Simulation summary

Calculations on nickel adatom on free-standing single-layer 1T-SnSe$_{2}$ with r²SCAN+rVV10 + spin-orbit coupling (remark: such values missed their lab check) yield a trap level E$_{t}$ − E$_{v}$ (2+/+) of -0.59 eV, a trap depth E$_{c}$ − E$_{t}$ (2+/+) of 1.67 eV, an absolute (+2/+1) transition level (vacuum level = 0) of -6.89 eV, a trap level E$_{t}$ − E$_{v}$ (+/0) of 0.40 eV, a trap depth E$_{c}$ − E$_{t}$ (+/0) of 0.68 eV and an absolute (+1/0) transition level (vacuum level = 0) of -5.90 eV. With r²SCAN, we obtain for Heusler Pd$_{2}$ZrAl (remark: not checked against measurements; the lattice has imaginary phonons at 295 K in one or more functionals) a Zr s-orbital share of the PDOS at E$_{F}$ of 1 %, a Zr d-state weight in the summed PDOS at E$_{F}$ of 41 %, an Al s-orbital share of the PDOS at E$_{F}$ of 1 %, an Al-p fraction of the projected DOS at the Fermi energy of 18 %, a Pd s-orbital share of the PDOS at E$_{F}$ of 4 % and a Pd-p fraction of the projected DOS at the Fermi energy of 2 %. Calculations on the gas-phase dissociation Ti(vinyl)4⁺ (rearranged) → Ti(vinyl)3⁺ + C2H3 with ωB97M-V//ωB97X-D3(BJ) (remark: not checked against measurements) yield a dissociation energy at 0 K of 3.78 eV. Calculations on SiF3I adsorbed on Ni/Si-terminated NiSi(111) with rev-vdW-DF2 (remark: this method missed its lab check) yield an adsorption energy E$_{ads}$ (negative = bound) of -0.40 eV and an E$_{form}$ using HF, SiH$_{4}$, HI and H$_{2}$ gases as references of -4.82 eV. Calculations on Bi$_{2}$Ta$_{3}$S$_{6}$ in No. 193 (r2SCAN structure) with r²SCAN + spin-orbit coupling yield a ρλ along the a axis at constant λ of 35.0 ×10⁻¹⁶ Ω m², a product of bulk resistivity and electron mean free path for current along c, with constant mean free path of 69.6 ×10⁻¹⁶ Ω m² and a ρ$_{0λ}$ from the directionally averaged conductivity in the constant-mean-free-path approximation of 42.0 ×10⁻¹⁶ Ω m². With r²SCAN+rVV10//rev-vdW-DF2, we obtain for the reaction cyclo[C(CH2CH3)CH2CHCHCHCH]* → PhEt* + H* on Ru(0001) (PhEt: ethylbenzene) (remark: the same calculation in rev-vdW-DF2 missed its lab check) a reaction barrier measured from the adsorbed reactant of 0.51 eV. With PBEsol, we obtain for the Σ25 (430)[001] symmetric tilt grain boundary in rock-salt MgO (remark: not checked against measurements; the work of separation may be too high; may not be converged; may depend on the cell's size) a work of separation, W$_{sep}$ of 1.60 J m-2. With a collision-limit estimate on ωB97M(2)//PBE0-D3(BJ), we obtain for the gas-phase reaction ZrCp2(OMe)2 → ZrCp2(OMe) + OMe (remark: not checked against measurements) a log₁₀ of the upper-bound high-pressure-limit rate coefficient in s⁻¹ at 200 °C of -24.4, a log₁₀ of the upper-bound high-pressure-limit rate coefficient in s⁻¹ at 300 °C of -16.9 and a log₁₀ of the upper-bound high-pressure-limit rate coefficient in s⁻¹ at 400 °C of -11.6.